PBEsol + harmonic transition-state theory on rescaled r²SCAN geometries and vibrations run on metallic rhodium in Fm-3m, #225, N_{i} migration, under 1 bar of N2, as if the solution stayed dilute and no compound formed (remark: the same calculation in r2SCAN missed its lab check on diffusivities) finished: log10 of the permeability in atoms/(m s) (100 °C) = -21.9, log10 of the permeability in atoms/(m s) (400 °C) = -4.0, log10 of the permeability in atoms/(m s) (800 °C) = 4.3
r²SCAN+rVV10 + harmonic transition-state theory on rescaled r²SCAN geometries and vibrations run on platinum in Fm-3m, #225, O_{i} migration, under 1 bar each of H2O and H2, as if the solution stayed dilute and no compound formed (remark: the same calculation in r2SCAN missed its lab check on diffusivities; run without spin, though r2SCAN would give the crystal moments) finished: log10 of the permeability in atoms/(m s) (100 °C) = -52.1, log10 of the permeability in atoms/(m s) (400 °C) = -19.6, log10 of the permeability in atoms/(m s) (800 °C) = -4.3
r²SCAN + harmonic transition-state theory run on Ta2AlC in P63/mmc, H migration by the interstitial mechanism, no tunneling, in the fastest direction, within the (001) plane, under 1 bar of H2, as if the solution stayed dilute and no compound formed (remark: not checked against measurements) finished: log10 of the permeability in atoms/(m s) (100 °C) = 7.1, log10 of the permeability in atoms/(m s) (400 °C) = 12.4, log10 of the permeability in atoms/(m s) (800 °C) = 14.9
r²SCAN+rVV10 + harmonic transition-state theory on rescaled r²SCAN geometries and vibrations run on titanium monosilicide in Pnma, #62, H_{i} migration, no tunneling, in the fastest direction, along [010], under 1 bar of H2, as if the solution stayed dilute and no compound formed (remark: not checked against measurements) finished: log10 of the permeability in atoms/(m s) (100 °C) = 7.5, log10 of the permeability in atoms/(m s) (400 °C) = 12.7, log10 of the permeability in atoms/(m s) (800 °C) = 15.1